atomic Cl adsorbed on Co(0001), with a full layer of H in fcc hollows, coverage 1.19 per nm² | r²SCAN+rVV10 | shortest bond from adsorbate Cl to surface Co: 2.40 Å
SiCl2 adsorbed on the Co/Si-terminated CoSi(100) surface | rev-vdW-DF2 | shortest bond from adsorbate Cl to surface Co: 2.38 Å | shortest bond from adsorbate Si to surface Co: 2.26 Å | shortest bond from adsorbate Si to surface Si: 2.57 Å | longest Cl-Si bond length within the adsorbate: 2.27 Å